Calculated properties

interstitial oxygen just below the aluminum-terminated (110) surface of Al3Ta (least tightly bound of 7 adsorbed O per cell (10.0 per nm²), incorporated at its most favorable site up to 2.15 Å into the slab, with the others kept on the surface) was studied in rev-vdW-DF2 (remark: metastable, as a structure with another adatom moved lies over 1 eV lower), where its lowest of the three vibrational frequencies of O (host atoms fixed) equals 309 1/cm, its O vib. freq. (fixed host, 2nd highest of 3 modes) equals 382 1/cm and its O local vibrational mode (LVM) frequency, highest of three, host frozen equals 538 1/cm. Within rev-vdW-DF2, subsurface interstitial O under the Cu(111) surface (the most weakly bound atom of an adsorbed layer of 5.9 O atoms/nm² (3 per cell), with the others left on the surface, most stable site 2.15 to 4.3 Å deep) (remark: metastable, as a structure with another adatom moved lies lower) is found to have a lowest of the three vibrational frequencies of O (host atoms fixed) of 345 1/cm, an O vib. freq. (fixed host, 2nd highest of 3 modes) of 371 1/cm and an O local vibrational mode (LVM) frequency, highest of three, host frozen of 416 1/cm. Within rev-vdW-DF2, the activated complex for oxygen diffusion into the (111) face of rhodium (O coverage 1.8 × 10¹⁴ cm⁻², lowest-energy adsorption site ↔ lowest-energy subsurface site no deeper than 2.15 Å) is found to have a vibrational wavenumber of O in the frozen host (lower of two modes normal to the path) of 409 1/cm and a higher of the two O vibrational frequencies perpendicular to the path (host atoms fixed) of 619 1/cm. the activated complex for oxygen diffusion into the (10-10) face of ruthenium (O areal density 1.4 nm⁻², path endpoints: lowest-energy subsurface sites ≤ 2.15 Å and 2.15–4.3 Å deep) was studied in rev-vdW-DF2, where its vibrational wavenumber of O in the frozen host (lower of two modes normal to the path) equals 617 1/cm and its higher of the two O vibrational frequencies perpendicular to the path (host atoms fixed) equals 710 1/cm. Within rev-vdW-DF2, atomic O on the Al-terminated θ-CuAl2(001) surface (least strongly bound atom of the O adlayer (9.6 nm⁻², 7 per cell), lowest-energy site, other adatoms remaining on the surface) (remark: the layer reconstructs the surface, and other reconstructions may be lower) is found to have a lowest of the three vibrational frequencies of O (host atoms fixed) of 291 1/cm, an O vib. freq. (fixed host, 2nd highest of 3 modes) of 384 1/cm and an O local vibrational mode (LVM) frequency, highest of three, host frozen of 641 1/cm. Within rev-vdW-DF2, atomic O on the Al/Ir-terminated IrAl(110) surface (2.0 O atoms/nm², most stable site) is found to have a lowest of the three vibrational frequencies of O (host atoms fixed) of 253 1/cm, an O vib. freq. (fixed host, 2nd highest of 3 modes) of 429 1/cm and an O local vibrational mode (LVM) frequency, highest of three, host frozen of 487 1/cm. Within rev-vdW-DF2, O absorbed interstitially just under the (111) surface of Ir (1.7 O/nm², most stable site at a depth of 2.15–4.3 Å) is found to have a lowest of the three vibrational frequencies of O (host atoms fixed) of 624 1/cm, an O vib. freq. (fixed host, 2nd highest of 3 modes) of 626 1/cm and an O local vibrational mode (LVM) frequency, highest of three, host frozen of 647 1/cm. Within rev-vdW-DF2, the transition state for diffusion of O into the Ru/Si-terminated CsCl-type RuSi(110) surface (O areal density 1.4 nm⁻², path endpoints: lowest-energy subsurface sites ≤ 2.15 Å and 2.15–4.3 Å deep) is found to have a vibrational wavenumber of O in the frozen host (lower of two modes normal to the path) of 466 1/cm and a higher of the two O vibrational frequencies perpendicular to the path (host atoms fixed) of 619 1/cm. a single O atom inserted into amorphous Ru72B28 (in one cell, at the most stable site, with nearby atoms B 1.44, Ru 2.04, Ru 2.10, Ru 2.16, Ru 2.44 Å away) was studied in DFT-r2SCAN (remark: a learned potential made the glass), where its lowest of the three O vibrational frequencies with host atoms fixed equals 352 1/cm, its intermediate of the three vibrational eigenfrequencies of the O atom in a static host equals 469 1/cm and its ν_max of the three O modes (host fixed) equals 641 1/cm. a single O atom inserted into amorphous TaC (most stable position in a single cell, tantalum neighbors at 2.03, 2.12, 2.12 and 2.36 Å) was studied in DFT-r2SCAN (remark: a learned potential made the glass), where its lowest of the three O vibrational frequencies with host atoms fixed equals 343 1/cm, its intermediate of the three vibrational eigenfrequencies of the O atom in a static host equals 446 1/cm and its ν_max of the three O modes (host fixed) equals 552 1/cm. Within rev-vdW-DF2, O adsorbed on Al/Ni-terminated NiAl(110) (least strongly bound atom of the O adlayer (10.0 nm⁻², 7 per cell), lowest-energy site, other adatoms remaining on the surface) is found to have a lowest of the three vibrational frequencies of O (host atoms fixed) of 315 1/cm, an O vib. freq. (fixed host, 2nd highest of 3 modes) of 512 1/cm and an O local vibrational mode (LVM) frequency, highest of three, host frozen of 644 1/cm. O* on Al-terminated Al3Ti(110) (least strongly bound atom of the O adlayer (10.0 nm⁻², 7 per cell), lowest-energy site, other adatoms remaining on the surface) was studied in rev-vdW-DF2 (remark: the layer reconstructs the surface, and other reconstructions may be lower; metastable, as a structure with one of the layer's atoms under the surface lies lower), where its lowest of the three vibrational frequencies of O (host atoms fixed) equals 325 1/cm, its O vib. freq. (fixed host, 2nd highest of 3 modes) equals 418 1/cm and its O local vibrational mode (LVM) frequency, highest of three, host frozen equals 617 1/cm.